Simulation summary

Compound	Case	Theory	Remark	⁷¹Ga QCC (C_Q) [MHz]	Asymmetry ηQ of the quadrupole coupling tensor
amorphous InGaZnO4 of low density (5.53 g/cm³)	Ga atom (with a share of the trapped electrons; neighbours O at 1.87, 1.87 and 1.88 Å; nearest metal In at 2.60 Å; 3.42 Å from the defect) at interstitial H (charge -1; as a hydroxyl; nearest metals Zn at 2.3 Å, In at 2.6 Å, Zn at 2.9 Å, In at 2.9 Å and Ga at 2.9 Å)	HSE06 on r²SCAN geometries	such values missed their lab check; a learned potential made the glass; metals trap two of the electrons, and in HSE06 such forms are almost never as stable as charge +1; the sign means little, as η is near 1	-15.5	0.90